ωB97M-V/C-PCM//B3LYP-D4 gives the aqueous oxidation of the Si-As bond of Si(OH)3-AsH2 (a cluster model of arsenic-doped silicon) by peracetic acid (1 M etchant, +3 explicit H2O, multi-step oxidation) (remark: this method missed its lab check) a free energy of the pre-reaction complex with respect to the isolated reactants at 25 °C of 25.3 kJ mol⁻¹, a Gibbs energy of the first transition state relative to the separated reactants (As-O forms and O-O breaks, 25 °C) of 90.0 kJ/mol, a Gibbs energy of the first intermediate relative to the separated reactants (with the bond whole after the oxidant has split, 25 °C) of -223.5 kJ/mol, a Gibbs free energy of TS2 (Si–O bond formation) relative to the separated reactants at 25 °C of -208.4 kJ mol⁻¹, a Gibbs energy of the second intermediate relative to the separated reactants (adduct after the oxidant has split, 25 °C) of -222.5 kJ/mol and a free energy of the third transition state (Si-As bond breaking) with respect to the isolated reactants at 25 °C of -217.0 kJ mol⁻¹.
ωB97M-V/C-PCM//B3LYP-D4 predicts that the aqueous cleavage of the Si-O bond of SiH2(SiH3)-OH (a cluster model of silicon) by F⁻ (plus 3 explicit H2O, etchant conc. 1 M, proceeding associatively) (remark: this method missed its lab check) has a free energy of the pre-reaction complex with respect to the isolated reactants at 25 °C of 19.5 kJ mol⁻¹, a Gibbs free energy of the intermediate (adduct) relative to the separated reactants at 25 °C of 24.7 kJ mol⁻¹ and a Gibbs free energy of the product complex relative to the separated reactants at 25 °C of 26.1 kJ mol⁻¹.